Crystal; System; Method; Remark; Result
reaction MoO(PhEt)* → MoO* + PhEt* on Mo(321); PhEt: ethylbenzene; rev-vdW-DF2; -; "stretched Mo-C bond length in the TS geometry (bond breaking) 3.21 Å; ν_imag of the transition state (magnitude, slab frozen) 77 cm^-1; Q_ads^TS (Bader, net) -1.47 e; zero-point energy contribution to the forward activation barrier 0.05 eV"
reaction MoCp2* + H* → Mo(Cp)* + CpH* on Si-terminated Mo3Si(110); -; rev-vdW-DF2; "the saddle is only one stage's, and another may be higher; DFT didn't follow the whole path"; "stretched Mo-C bond length in the TS geometry (bond breaking) 2.25 Å; TS C···H distance (bond formation) 1.50 Å; ν_imag of the transition state (magnitude, slab frozen) 1084 cm^-1; Q_ads^TS (Bader, net) -0.15 e; zero-point energy contribution to the forward activation barrier -0.03 eV"
the reaction Mo(cyclo[CCHCHCHCHCH])* → Mo* + cyclo[CCHCHCHCHCH]* on Si-terminated hexagonal MoSi2(10-11); -; rev-vdW-DF2; the saddle has no imaginary mode on a rigid slab; "stretched Mo-C bond length in the TS geometry (bond breaking) 3.75 Å; Q_ads^TS (Bader, net) -0.62 e; zero-point energy contribution to the forward activation barrier -0.02 eV"